First-principles data

Compound, Symmetry, Theory, Result, lab value
BBaCuGdO5, No. 100, DFT-r2SCAN, bulk modulus K 119 GPa, -
alpha-MgO4S, -, r2SCAN+U+rVV10, density 3.07 g cm⁻³; formation energy with respect to competing phases -92 meV per atom, density 2.93 g/cm³